First-principles data

PET-MAD-S 1.6 (machine-learned potential) run on Ga2InP2As (space group Imm2), -0.8% uniaxial strain along [100] finished: volume = 22.7 Å3/atom
AM05 run on calcite-type vanadium borate, ferromagnetic order (remark: doubtful: it includes the strain energy of another functional's geometry) finished: ΔE_f = -2.36 eV per atom